RuRh8 in I4/mmm by PBEsol → average volume per atom 13.5 Å3/atom
Zr2PdNiCu2In2 in P-4m2, Co dopant on a Cu site (Co(Cu)) (site 2 of 2), site fraction 1/8 by r2SCAN → substitutional energy 0.01 eV
fluorite-type neptunium dihydride by PBEsol (remark: not the ground state) → density of states within about 0.4 eV of the Fermi energy 1.502 states/eV per atom, spin polarization ratio near the Fermi energy 76.78 %, largest single-site spin moment (m_max) 2.932 Bohr magnetons
copper tantalum oxide (Cu3Ta2O8) in P-1 by HSE06 (remark: not the ground state) → theoretical density 7.451 g/cm3, average nearest-neighbor distance ⟨d_NN⟩ 1.911 Å, lattice parameter a 5.208 Å, b-axis length 5.434 Å, lattice constant c 6.067 Å, avg. distance from Ta to its 6 NNs 2.005 Å
Ag2CuSnSe4 in I-4, Au substituting for Cu, 1 in 4 by r2SCAN → density of states within about 0.4 eV of the Fermi energy 0.536 states/eV per atom
Hf3N in R-3c, (11-20) surface, 11.0 Å film by LDA → work function Φ 3.48 eV
Ti2CoZn in P4/mmm, (110) surface, 4.2 Å film by r2SCAN+rVV10 → work function Φ 4.35 eV
Sr-Zr-Pt compound SrZrPt2 in P4/mmm, (110) surface, 9.6 Å slab by PBEsol → surface energy σ 0.98 J m-2